With PBE, we obtain for the sodium iron oxide NaFeO₂ in C2/m (biaxial ε∥ = -0.5%, (100) plane) a highest spin magnetic moment among all atomic sites of 3.790 μB, a strain energy of 0.438 meV/atom and an average in-plane stress (tensile positive) of -1.057 GPa. Measurements on unstrained NaFeO2 (β, Pna21) find an ordered moment of 4.2 μB (for Fe, 290 K).
Calculations on Sc₄Te₂Se in R3̄m (biaxial ε∥ = -2%, (0001) plane) with PBEsol yield an average DOS within approximately ±0.2 eV of the Fermi level of 0.952 states/eV per atom, a strain energy of 5.661 meV/atom and an average in-plane stress (tensile positive) of -2.010 GPa.
Calculations on MgSiP₂ in P3m1 (at the lattice parameters of MgSiAs₂) with PBEsol yield a lowest optical phonon frequency at Γ (imaginary shown as negative) of 89.77 cm^-1.
Calculations on intermetallic MoFePtNi in P4mm with PBEsol yield a total magnetic moment per atom of 0.84 μ_B/atom.
With PBEsol, we obtain for Li₂Cr₃SeO₈ in R3̄m (at the lattice parameters of Li₂Cr₃TeO₈) an average nearest-neighbor distance ⟨dNN⟩ of 1.994 Å and an average distance from the Se site to its 6 nearest neighbors of 2.039 Å.
With PBEsol, we obtain for a sheet of Pt2SSe3 (+1% biaxial strain in its plane) an average nearest-neighbor distance ⟨dNN⟩ of 2.449 Å, an out-of-plane distance between the outermost atoms of 2.628 Å, a shortest bond length from S to its first coordination sphere of 2.395 Å and a longest S–X distance (X = first-shell neighbor) of 2.411 Å.
Calculations on a sheet of WMoO6 with PBEsol yield a lattice parameter a of 3.734 Å, a b of 3.759 Å, an average nearest-neighbor distance ⟨dNN⟩ of 1.801 Å, an out-of-plane distance between the outermost atoms of 6.349 Å, a shortest bond length from W to its first coordination sphere of 1.698 Å and a longest W–X distance (X = first-shell neighbor) of 1.938 Å.
Calculations on ordered Si₀.₅Sn₀.₅ in P6₃mc (starting from P63mc structure 2) with r²SCAN (remark: doubtful: it includes the strain energy of another functional's geometry) yield a structural energy difference relative to the R3m form of 2.52 meV/atom.
Calculations on the tantalum molybdenum nitride TaMo₂N₃ in P3̄m1 (biaxial ε∥ = +0.75%, (101̄0) plane) with PET-OMat-S (machine-learned potential) yield a strain energy of 2.541 meV/atom and an average in-plane stress (tensile positive) of 5.153 GPa.
With LDA, we obtain for SbPO5 in C2/c a shortest bond length from Sb to its first coordination sphere of 1.917 Å and a longest Sb–X distance (X = first-shell neighbor) of 2.000 Å.
Calculations on NiPd3Ge4 in Pm (-1.2% biaxial strain in the (001) plane) with MACE-MPA-0 (machine-learned potential) yield a strain energy of 2.135 meV/atom and an average in-plane stress (tensile positive) of -1.824 GPa.
Calculations on the titanium nitride TiN in P6₃/mmc (at the lattice parameters of HfN) with SCAN yield an average DOS within approximately ±0.2 eV of the Fermi level of 0.465 states/eV per atom.
With PBEsol, we obtain for the niobium titanium tungsten nitride Nb₂Ti₃W₃N₈ in P3m1 (biaxial ε∥ = +1%, (0001) plane) a theoretical energy gap of 0.00 eV.
With PBEsol, we obtain for the cesium erbium bromide Cs₃ErBr₆ in Fm3̄m a total magnetic moment per atom of 0.30 μ_B/atom.
Calculations on the copper nickel oxide Cu₂NiO₄ in Imma (biaxial ε∥ = -0.5%, (001) plane) with PW91 yield an average volume per atom of 10.1 Å³ per atom.
With r²SCAN, we obtain for 9R-BaMnO₃ in R3̄m (remark: not the ground state) a highest spin magnetic moment among all atomic sites of 2.762 μB. Experiment gives BaMnO3 (hexagonal, P63/mmc) an ordered moment of 3 μB (for Mn, 1.8 K).
With LDA (VWN), we obtain for the hafnium titanium carbide Hf₂TiC₃ in P3̄m1 (biaxial ε∥ = -1.5%, (0001) plane) an average DOS within approximately ±0.2 eV of the Fermi level of 0.152 states/eV per atom.
Calculations on the indium aluminum oxide InAlO₃ in R32 with PBEsol yield an average volume per atom of 10.6 Å³ per atom.
Calculations on the magnesium tin oxide MgSnO₂ in P4mm (pressurized to 2 GPa) with r²SCAN+rVV10 yield a lowest optical phonon frequency at Γ (imaginary shown as negative) of 213.1 cm^-1.
With PET-OMat-S (machine-learned potential), we obtain for intermetallic MnFePt₆ in P4/mmm (biaxial ε∥ = +1%, (001) plane) an average volume per atom of 15.1 Å³ per atom.
Calculations on the sodium zinc phosphide NaZnP in P4/nmm (-3% [001] uniaxial strain) with PBEsol (remark: doubtful) yield an average high-frequency dielectric constant of 9.396.
With PBE, we obtain for NbMoCN in P3m1 (biaxial ε∥ = +2.4%, (0001) plane) an average DOS within approximately ±0.2 eV of the Fermi level of 0.408 states/eV per atom, a strain energy of 22.43 meV/atom and an average in-plane stress (tensile positive) of 13.17 GPa.
Calculations on intermetallic TiRuPtAl in P4mm with LDA yield an average DOS within approximately ±0.2 eV of the Fermi level of 0.524 states/eV per atom and a Fermi-surface average of vF of 3.340 10⁵ m/s.
With LDA, we obtain for the magnesium tin oxide MgSnO₃ in P4mm (remark: doubtful) an average nearest-neighbor distance ⟨dNN⟩ of 1.993 Å and an average distance from the Sn site to its 5 nearest neighbors of 2.001 Å.
Calculations on β-Cu₂P₂O₇ with PBE yield an average distance from the Cu site to its 6 nearest neighbors of 2.241 Å.
With PET-OMat-S (machine-learned potential), we obtain for the scandium indium nitride Sc₆InN₇ in R3̄m a modulus of rigidity (Hill average) of 131.3 GPa, an E_VRH of 320.5 GPa, an elastic constant C11 of 386.8 GPa, an elastic constant C12 of 100.7 GPa, an elastic constant C13 of 90.49 GPa and an elastic constant C33 of 385.4 GPa.
Calculations on CeRuPO in P4/nmm (pressurized to 15 GPa) with PBEsol yield a relative volume change of -8.990 %.
With PBE, we obtain for the niobium germanide NbGe₂ in I4/mmm (atoms initially in the MoSi₂-type arrangement) a N(EF) of 0.312 states/eV per atom, a Fermi-surface average of vF of 7.110 10⁵ m/s and a structural energy difference relative to the Fddd form of 32.23 meV/atom.
With PBEsol, we obtain for rocksalt GaN an average high-frequency dielectric constant of 8.549, a directionally averaged long-wavelength refractive index of 2.924 and a Δn (ne − no) of 0.000. In the lab, GaN (P63mc) shows a refractive index of 2.5 (298 K). In the lab, GaN (hexagonal, P63mc) shows an electronic permittivity of 5.35 (298 K).
With PBE, we obtain for intermetallic CaGa₂ in P6₃/mmc an average DOS within approximately ±0.4 eV of the Fermi level of 0.167 states/eV per atom.
Calculations on ZrO2 in P42/nmc (+1.5% biaxial strain in the (110) plane) with PBE (remark: doubtful) yield a static dielectric constant κ of 185.5. In the lab, unstrained ZrO2 (tetragonal, P42/nmc) shows a static permittivity of 26 (ceramic, 298 K, at 100 kHz).
Calculations on HfMoN2 in P-3m1 with PBEsol yield an average volume per atom of 10.7 Å³ per atom.